DFT results

Task: estimate the DFT-HSE06 result for an ordinary Hf–O bond near the interface between the HfO2 film and the Si(001) surface (1.7 Å into the amorphous HfO2 from interface 1, the upper (001) face of Si against HfO2, total charge 0, reaction: among the atoms of Hf-O + H2O, a step that breaks Si-O, Hf-O and O-H and forms Si-O, Si-O and O-H) (remark: one path at one site in one model; a more direct path may be much lower; more than one step, with one saddle converged; not checked against measurements).
Answer: transition-state energy, ETS, with the bare neutral site and H2O in the gas phase as the energy zero 1.94 eV